- (001)-oriented RhNbO4 surface [P2/c], 5.1 Å film: PBEsol specific surface energy 1.39 J m⁻²